Simulation summary

Compound; Symmetry; Functional; Energy difference ΔE with respect to the I4/mmm ordered configuration [meV atom⁻¹]
Fe1 Ni2; Cmmm, no. 65; EAM (force field); -10.59